Computed values

When TiAl2Si (I-4m2, No. 119) is calculated with DFT (r2SCAN), the B0 is 127 GPa.